At the GGA-PBE level, YSc2In3N6 in Cm (+1.2% biaxial strain in the (001) plane) shows an electron effective mass of 0.19 m_e.
At the GFN1-xTB (tight binding) level, ZrS3 in P2_1/m (-2% biaxial strain in the (001) plane) (remark: doubtful: it relaxed to a cell whose proportions differ from the given one's by over 8%) shows an energy relative to the unstrained cell of 5.841 meV/atom and a mean in-plane stress, positive in tension of -2.580 GPa.
According to PET-OMat-S (machine-learned potential), AlB3As4 in Imm2 (remark: doubtful: it includes the strain energy of another functional's geometry) has a formation energy of 0.52 eV/atom.
At the PET-OMat-S (machine-learned potential) level, Ba2FeTaO6 in P4/mmm shows a bulk modulus of 142 GPa.